Simulation summary

| Formula | Case | Method | Remark | Eth (thermochemical, 0 K) [eV] |
|---|---|---|---|---|
| dissociative attachment process e + C₂HF₅ → F⁻ + CHF₂CF₂ in the gas phase | parent molecule: pentafluoroethane | CCSD(T)//ωB97X-D3(BJ) | not checked against measurements | 2.06 |
| dissociative attachment process e + CoF₂Cl → Cl + CoF₂⁻ in the gas phase | - | ωB97M-V//ωB97X-D3(BJ) | not checked against measurements | -0.08 |
| F-atom loss on electron ionization of gaseous SnF(NH₂) (products: Sn(NH₂)⁺ + F + 2 e⁻) | - | PBE0-D3(BJ)//ωB97X-D3(BJ) | not checked against measurements | 11.73 |
| dissociative attachment process e + TiI₄ → I + TiI₃⁻ in the gas phase | - | B2GP-PLYP-D3(BJ)//ωB97X-D3(BJ) | not checked against measurements | 0.65 |
| Br⁺ fragment ion production via e⁻ + ScBr₃ → ScBr₂ + Br⁺ + 2e⁻ in the gas phase | - | B2GP-PLYP-D3(BJ)//ωB97X-D3(BJ) | not checked against measurements | 16.27 |
| gas-phase dissociative electron attachment e⁻ + Ir(EtCp)2 → Ir(EtCp)⁻ + EtCp | - | ωB97M-V//ωB97X-D3(BJ) | not checked against measurements | 3.57 |
| gas-phase dissociative electron attachment e⁻ + ZnEt(SiMe3) → ZnEt + SiMe3⁻ | - | ωB97M-V//ωB97X-D3(BJ) | not checked against measurements | 1.98 |
| dissociative attachment process e + TiI₃ → I + TiI₂⁻ in the gas phase | - | CCSD(T)//ωB97X-D3(BJ) | not checked against measurements; some of this molecule's thresholds have a large triples correction; a ground state's spin is unsure | 1.41 |